## Si44N62H26 supercell representing amorphous SiN:H with 20 at% H, reaction Si-N + HF → Si-F + H-N of one molecule with one Si-N bond, at a typical 1.76 Å bond making Si–N–Si angles of 120° and 122°, target Si bonded to 4 N, leaving N to 3 Si
rev-vdW-DF2 on r2SCAN+rVV10 geometries results
remark: not checked against measurements; the glass is a bond-switching model
energy of the molecule beside the bond before it reacts (relative to the free gas and the empty glass): -0.31 eV

## free pair of neutral silicon and technetium atoms, lowest electronic state obtained, classical binary collision, repulsive part of the potential only, energy in the centre-of-mass frame
scalar-relativistic PBE0 results
remark: not checked against measurements
momentum-transfer cross section (at 100 eV): 3.67 Å²
momentum-transfer cross section (at 300 eV): 2.24 Å²
momentum-transfer cross section (at 1000 eV): 1.11 Å²
momentum-transfer cross section (at 3000 eV): 0.531 Å²

## gaseous Fe(CO)3(OH2)⁺, quartet, cation of: aquatricarbonyliron
B2GP-PLYP-D3(BJ)//ωB97X-D3(BJ) results
remark: a ground state's spin is unsure
electronic energy of the doublet relative to the quartet: 0.02 eV

## monoclinic zirconia (space group P2_1/c, No. 14), carbon on the oxygen site next to magnesium on the zirconium site, charge +4, at a 3-fold site of O, C1 symmetry, local vibrational mode: the 2nd highest of 3
r2SCAN results
remark: its lab check passed, but had no case like this
harmonic wavenumber: 1444 cm-1
harmonic wavenumber (¹³C in place of ¹²C at the defect's C): 1404 cm-1

## non-crystalline InGaZnO4 formed by cooling at 270 kelvin per picosecond, Ga atom (bonded to 4 O; 3.62 Å from the defect) at an O vacancy (charge +2; the missing O was bonded to 1 In and 2 Ga; nearest metals Ga at 1.6 Å, Ga at 2.1 Å, In at 2.3 Å, In at 3.3 Å and Zn at 3.6 Å)
r2SCAN results
remark: such values missed their lab check; a learned potential made the glass; includes a lasting rearrangement of the glass
quadrupole coupling C_Q of ⁷¹Ga: 17.5 MHz
field-gradient asymmetry η: 0.75

## CH3C(CH2)CH3/t-MoSi2(112) (Si-terminated)
detailed balance with unit sticking on r2SCAN+rVV10//rev-vdW-DF2 results
remark: the same calculation in rev-vdW-DF2 missed its lab check on binding energies
log10 of the desorption rate constant in s⁻¹ (200 °C): 4.4
log10 of the desorption rate constant in s⁻¹ (300 °C): 6.7
log10 of the desorption rate constant in s⁻¹ (400 °C): 8.4

## insertion CuI(g) + SiH2(g) → Cu(SiH2I)(g)
PBE0-D3(BJ)//ωB97X-D3(BJ) results
remark: the same calculation in ωB97M-V missed its lab check on transition metals' reaction enthalpies
reaction enthalpy at 298 K: -227.4 kJ/mol

## polar orthorhombic (Pca21) Hf0.5Zr0.5O2 with Sc on 6.25% of the cation sites, compensating vacancies on 1.56% of the O sites and uncompensated vacancies on 3.12% of the O sites, stress-free, one quasi-random Hf15Zr15Sc2O61 cell, uniform polarization reversal through the tetragonal structure
r2SCAN results
remark: the same calculation in r2SCAN+rVV10 missed its lab check; real films switch at far lower fields
intrinsic coercive field from the path's steepest slope (forward): 11.6 MV/cm
intrinsic coercive field from the path's steepest slope (backward): 10.3 MV/cm

## hydroxyl-covered (0001) face of alpha-Al2O3 bearing 15.3 bridged OH groups per square nanometre, Al atom (bonded to 3 Cl, and to O of the surface) of intact adsorbed AlCl3, coverage = 0.73/nm2
HSE06 ΔSCF on r2SCAN+rVV10 geometries results
remark: its lab check passed, but had no case like this; its calibration, in a metal, may not carry over
core-level Al 2p3/2 binding energy (from the vacuum level of the adsorbate-free surface, calibrated to one measured line): 79.57 eV

## amorphous-phase Ga2O3, Ga atom (neighbours O at 1.87, 1.88 and 1.97 Å; H at 1.57 Å; nearest metal Ga at 3.07 Å; 1.57 Å from the defect) at interstitial H (charge -1; as H on metal; nearest metals Ga at 1.6 Å, Ga at 2.2 Å, Ga at 2.5 Å, Ga at 2.6 Å and Ga at 3.2 Å)
HSE06 on r2SCAN geometries results
remark: such values missed their lab check; a learned potential made the glass; usually not the lowest form at this charge; includes a lasting rearrangement of the glass
quadrupole coupling C_Q of ⁷¹Ga: 25.5 MHz
field-gradient asymmetry η: 0.06

## bare (110) face of molybdenum, bis(ethylcyclopentadienyl)ruthenium adsorbed on a full inhibitor layer of trimethoxy(propyl)silane (bound by Si(nPr)(OMe)3 → SiC5H13O2* + CH2O* + ½ H2; 2.0 per nm²), 1.54 nm² periodic slab model
r2SCAN+rVV10 results
remark: not checked against measurements
molecular adsorption energy (negative if bound): -0.79 eV

## cubic scandium oxide (space group Ia-3, No. 206), fluorine on the oxygen site, in the q = -1 charge state
r2SCAN results
Bader charge of Sc (one atom 5.5 Å from the defect's centre): 1.95 e

## hydroxylated monoclinic HfO2(-111), with 2.3 terminal OH and 2.3 bridging OH per nm², after replacing 4.6 OH per nm² by Br, reaction OH(surface) + 1/2 Br2(g) → Br(surface) + 1/2 O2(g) + 1/2 H2(g), 1.31 nm² cell
rev-vdW-DF2//r2SCAN+rVV10 results
remark: not checked against measurements
mean reaction energy (from zero up to this coverage): 1.74 eV

## a-InGaO (In:Ga = 3:1), Ga atom (neighbours O at 1.82, 1.83 and 1.85 Å; H at 1.63 Å; nearest metal Ga at 3.23 Å; 1.63 Å from the defect) at an O vacancy holding one H (charge +1; as H on metal; the missing O was bonded to 3 In and 1 Ga; nearest metals Ga at 1.7 Å, In at 2.2 Å, In at 2.5 Å, Ga at 3.3 Å and In at 3.4 Å)
LAK ΔSCF on r2SCAN geometries results
remark: not checked against measurements; a learned potential made the glass; without the cell's charged background, about 0.2 eV higher per unit of positive charge
core-level Ga 2p binding-energy shift (relative to its element's mean in the defect-free film): 0.40 eV

## silicon carbide (SiC) (space group P6_3mc, No. 186), (0001) 1SSF(2,4), 6H polytype, Zhdanov notation read towards the Si face, fault repeat distance 45 Å
TASK on r2SCAN geometries results
remark: not checked against measurements
computed band gap without the fault: 2.718 eV

## silanol-terminated α-quartz SiO2(0001) slab (geminal SiOH: 9.7 nm⁻²), surface O atom (bonded to H and Si, and to Al of the adsorbate; donating an H bond to O; 0.1 Å below the adsorbate-free surface's top heavy atom) beside intact adsorbed AlMe3, coverage = 0.70/nm2
r2SCAN+rVV10 results
bond length O-H: 1.00 Å
bond length O-Si: 1.65 Å
bond length O-Al (to the adsorbate): 2.00 Å
hydrogen-bond length from H to its acceptor (donated to O): 1.63 Å

## interstitial O2 in a-InGaZnO with In:Ga:Zn = 1:3:2, q = 0, molecular O2 (S = 1), no metal–O bonds
r2SCAN results
remark: a learned potential made the glass
O-O bond length: 1.207 Å
highest harmonic wavenumber of the defect's atoms, with the host held: 1561 cm-1
mean Bader charge of that O: -0.05 e

## amorphous In-Ga-Zn oxide (In:Ga:Zn = 2:2:1), Ga atom (bonded to 4 O; 2.70 Å from the defect) at interstitial H (charge +1; as a hydroxyl; nearest metals In at 2.4 Å, In at 2.6 Å, Ga at 2.7 Å, In at 3.1 Å and In at 3.3 Å)
HSE06 on r2SCAN geometries results
remark: such values missed their lab check; a learned potential made the glass; includes a lasting rearrangement of the glass
quadrupole coupling C_Q of ⁷¹Ga: 13.8 MHz

## a-InZnO (In:Zn = 1:2), O atom (neighbours Zn at 1.98 Å (which has 4 O), Zn at 2.02 Å (4 O), Zn at 2.12 Å (4 O), In at 2.15 Å (5 O); 2.67 Å from the defect) at an O vacancy holding two H (charge +1; as two H on metals; the missing O was bonded to 1 In and 3 Zn; nearest metals Zn at 1.7 Å, In at 1.9 Å, Zn at 2.2 Å, Zn at 2.7 Å and In at 3.2 Å)
LAK on r2SCAN geometries results
remark: a learned potential made the glass; this form is never the stable one in HSE06
net s spin on the atom (in its PAW sphere): 0.002 electrons
net p spin on the atom (in its PAW sphere): 0.060 electrons

## gaseous Mo(NtBu)(NMe2), name: (tert-butylimido)(dimethylamido)molybdenum
binary-encounter-Bethe (BEB) theory on Hartree-Fock orbitals with an ωB97M-V threshold results
remark: not checked against measurements; Hartree-Fock's electronic state may differ from DFT's
total electron-impact ionization cross section at 50 eV: 23.6 Å²
total electron-impact ionization cross section at 70 eV: 25.1 Å²
total electron-impact ionization cross section at 100 eV: 24.5 Å²
total electron-impact ionization cross section at 200 eV: 19.6 Å²
total electron-impact ionization cross section at 500 eV: 11.5 Å²
total electron-impact ionization cross section at 1000 eV: 7.00 Å²

## gaseous NHEt⁺, rearranged, cation of: ethylaminyl radical
ωB97M-V//ωB97X-D3(BJ) results
ground-state spin multiplicity: 1

## amorphous In-Ga-Zn-O (In:Ga:Zn = 4:1:1), O atom (bonded to 2 In and 1 Ga; 3.31 Å from the defect) at an O vacancy holding one H (charge -1; as H on metal; the missing O was bonded to 4 In; nearest metals Ga at 1.7 Å, In at 1.7 Å, In at 1.8 Å, In at 3.2 Å and Zn at 3.6 Å)
r2SCAN results
remark: such values missed their lab check; a learned potential made the glass; it may ionize in a larger cell; metals trap two of the electrons, and in HSE06 such forms are almost never as stable as charge +1
quadrupole coupling C_Q of ¹⁷O: 4.19 MHz
field-gradient asymmetry η: 0.23

## gaseous tetramethoxotin (Sn(OMe)4), O atom (bonded to C and Sn; one of 4 alike), isolated molecule
r2SCAN+rVV10 results
bond length O-C: 1.43 Å
bond length O-Sn: 1.95 Å

## InP (F-43m) with Mg on 1.56% of the In sites (3.1×10²⁰ cm⁻³), periodic array of neutral dopants, at the undoped r2SCAN+rVV10 lattice, no spin-orbit coupling
r2SCAN results
remark: not checked against measurements
Fermi level below the valence band edge: 0.109 eV
Fermi level below the conduction band edge: 1.204 eV

## reaction SiH3CH3* → CH3* + SiH3* on Si-terminated PtSi(011) (axes b < a < c)
harmonic transition-state theory on RPBE//rev-vdW-DF2 results
log10 of the backward rate constant in s⁻¹ (300 °C, per site at unit coverages): -13.0
log10 of the reaction probability per collision from the gas (300 °C): -18.3

## bare NiAl(110), C atom (bonded to O and Cr, and to Ni of the surface; one of 2 alike) of intact adsorbed Cr(CO)6, coverage 1.08 per nm²
RPBE ΔSCF on r2SCAN+rVV10 geometries results
remark: its lab check passed, but had no case like this; at best metastable, as a reacted form is lower
core-level C 1s binding energy (from the Fermi level, calibrated to one measured line): 285.40 eV

## amorphous Si3N4 with 4.3×10¹⁴ cm⁻² NH2 and 4.3×10¹⁴ cm⁻² NH, reaction C3H7Cl2Si* + H2O → C3H8Cl2OSi + H* at a full inhibitor layer of trichloro(propyl)silane (bound by Si(nPr)Cl3 + H* → SiC3H7Cl2* + HCl; 2.6 per nm²), 1.16 nm² supercell, gas pressure 10 Pa
transition-state theory on optB88-vdW//r2SCAN+rVV10 results
remark: r2SCAN+rVV10 missed its lab check on layers' densities and losses; a higher saddle may lie on the way; its edge-sharing tetrahedra may be unusually reactive; one patch of a glass that a learned potential made; the loss may only thin the layer; the slab has a lower form
log10 of the net rate per site in s⁻¹, ignoring competing reactions (150 °C): -8.8
log10 of the net rate per site in s⁻¹, ignoring competing reactions (250 °C): -7.0
log10 of the net rate per site in s⁻¹, ignoring competing reactions (350 °C): -5.8
log10 of the net rate per site in s⁻¹, ignoring competing reactions (450 °C): -4.9

## wurtzite CoO(0001) with 5.7 bridging OH per nm² (a model of cobalt's native oxide), reaction aniline → NHPh* + H* (by N-H scission), 1.40 nm² cell, gas at 10 Pa
transition-state theory on HSE06-D3(BJ)//r2SCAN+rVV10 results
remark: r2SCAN+rVV10 missed its lab check on sticking probabilities; a lower path may exist; includes a rearrangement of the surface; with estimated vibrations
log10 of the rate constant of the reaction from the adsorbed state in s⁻¹ (250 °C): 3.0

## surface reaction cyclo[CH(O)CH2CH2CHCHCH](ads) → cyclo[CCHCH(O)CH2CH2CH](ads) + H(ads) on Ru(0001)
harmonic transition-state theory on optB88-vdW//rev-vdW-DF2 results
remark: the same calculation in rev-vdW-DF2 missed its lab check on barriers
log10 of the forward rate constant in s⁻¹ (200 °C): 8.0
log10 of the forward rate constant in s⁻¹ (300 °C): 8.9
log10 of the forward rate constant in s⁻¹ (400 °C): 9.6
log10 of the backward rate constant in s⁻¹ (300 °C, per site at unit coverages): 8.8

## B20 cobalt monosilicide, germanium on the silicon site
PBEsol results
remark: a doubtful electronic state; not checked against measurements
lowest principal value of the elastic dipole (positive if it expands the crystal): 3.7 eV
middle principal value of the elastic dipole (positive if it expands the crystal): 3.7 eV
highest principal value of the elastic dipole (positive if it expands the crystal): 4.6 eV

## the reaction RuH2(PF3)* → RuH(PF3)* + H* on Ru/Si-terminated CsCl-type RuSi(110)
rev-vdW-DF2 results
Ru-H distance in the transition state (breaking bond): 2.10 Å
magnitude of the transition state's imaginary frequency (rigid slab): 60 cm-1
net Bader charge on the adsorbate in the transition state: -0.95 e
zero-point correction to the forward barrier: -0.08 eV

## clean InAs(001)-β2(2×4), reaction AsH3(g) → AsH2* + H* (dissociative adsorption) at the two atoms of one dimer (bare As and bare As), top-layer dimer, 2.96 nm² cell
rev-vdW-DF2//r2SCAN+rVV10 results
remark: r2SCAN+rVV10 missed its lab check on barriers; the saddle may be that of another motion
activation barrier (from an intermediate): 1.23 eV
transition-state energy (relative to the separated reactants): 0.69 eV
reverse barrier (from an intermediate): 1.32 eV